First-principles data

HSE06 predicts that cubic perovskite CsGeBr3 has a calculated band gap of 0.96 eV.

SCAN predicts that monoclinic ScTaAlAs (space group Pm) has a calculated band gap of 0.00 eV.

PBE+D3(BJ) gives a two-dimensional crystal of BiSbTe3 (bilayer, parallel stacking, Te over Te) a calculated band gap of 0.63 eV.

LDA predicts that a sheet of BiSbS3 (two layers, turned 180°, S over Bi) has a calculated band gap of 0.60 eV.

PBE predicts that orthorhombic W2VCrN4 (space group Pmm2) (SL with (m, n) = (2, 2)) has a calculated band gap of 0.00 eV.

HSE06 gives a two-dimensional crystal of MoSeTe (2L, θ = 180°, Se atop Mo) a calculated band gap of 1.16 eV.

TPSS gives a sheet of GeSb2Te4 (two layers, parallel, Te over Sb) a calculated band gap of 0.00 eV.

r2SCANh predicts that rock-salt BaSe (space group Fm-3m) has a calculated band gap of 2.80 eV. As measured, it has a band gap of 3.7 eV.